First-principles data

When a Sb-on-Ga substitution (SbGa) in Al7GaN8 (space group Cm, monoclinic) (ordered alloy) is calculated with DD-RSH-CAM, the transition level above valence band (+2/0) is 3.84 eV and the transition level below conduction band (+2/0) is 2.15 eV.

When intralayer Fe interstitial in free-standing monolayer 2H-WSe2 is calculated with r2SCAN+rVV10 (remark: the same atoms are lower as another defect; such values missed their lab check), the transition level above valence band (0/-1) is 1.32 eV, the transition level below conduction band (0/-1) is 0.38 eV and the transition level relative to the vacuum level (0/-1) is -4.02 eV.

We ran HSE on a Cu-on-Cd substitution (CuCd) in wurtzite CdS (remark: a charge may not be stable; less sure for a partly filled d or f shell; a lower state may be missing; this method missed its lab check) and found that its transition level above valence band (0/-1) is 1.03 eV and its transition level below conduction band (0/-1) is 1.20 eV. In experiments on CdS (P63mc), the defect level above the valence band is 1 eV (for Cu, acceptor, Cd site) and the defect level above the valence band is 1100 meV (for Cu, acceptor).

When an Ir-on-Hf substitution (IrHf) in monoclinic HfO2 (total spin moment of 0 μB in the -5 charge state and 1 μB in the -6 charge state, with a metastable structure in the -5 charge state) is calculated with HISS (remark: the same atoms are lower as another defect; an unsure charge correction; this method missed its lab check), the transition level above valence band (-5/-6) is 6.31 eV and the transition level below conduction band (-5/-6) is 0.26 eV.